crystal	symmetry	theory	result
LiSc2I6	P-1	r²SCAN+rVV10 shifted to the HSE06 gap	long-wavelength refractive index 2.35; electronic contribution to the dielectric constant 5.54; Δn (long-wavelength limit) 0.571; 589 nm birefringence 2.123; direct absorption edge (α = 1 μm⁻¹) 1.36 eV; calculated absorption threshold measured from the band-gap energy 0.28 eV
MnTi5Te10	P-1	r²SCAN+rVV10	Mn 3d PDOS at E_F (states/eV/Mn atom) 0.27; Ti 3d PDOS at E_F (states/eV/Ti atom) 1.22; Te 5s PDOS at E_F (states/eV/Te atom) 0.006; Te 5p PDOS at E_F (states/eV/Te atom) 0.14
LaIn2GaBr6	R3	r²SCAN+rVV10	La-site V_zz 3.45 ×10²¹ V/m²; asymmetry parameter of the electric field gradient at La 0.00; La quadrupolar coupling constant C_Q (absolute value) 17.2 MHz; highest nuclear quadrupole resonance frequency of lanthanum 3.68 MHz; Ga-site V_zz 1.36 ×10²¹ V/m²; asymmetry parameter of the electric field gradient at Ga 0.00
TiPdAl5	P4/mmm	DFT (r2SCAN)	average QTAIM atomic volume of Ti 12.3 Å3; average QTAIM atomic volume of Pd 32.4 Å3; average QTAIM atomic volume of Al 13.8 Å3
La5Pd2Al	I4/mcm	DFT (r2SCAN)	interband contribution to ε_2 at 3 eV 7.6; interband contribution to ε_2 at 5 eV 5.9
C5H6NO7V3	P21	r²SCAN+rVV10	calculated band gap E_g 1.2 eV
C13H14O5	P21	DFT (r2SCAN)	r2SCAN band gap before spin-orbit correction 4.12 eV
Tl2AgNp2Se6	P-1	r²SCAN+rVV10	Tl 6s PDOS at E_F (states/eV/Tl atom) 0.19; Tl 6p PDOS at E_F (states/eV/Tl atom) 0.094; Ag 4d PDOS at E_F (states/eV/Ag atom) 0.80; Np 6d PDOS at E_F (states/eV/Np atom) 0.16; Np 5f PDOS at E_F (states/eV/Np atom) 0.58; Se 4p PDOS at E_F (states/eV/Se atom) 0.63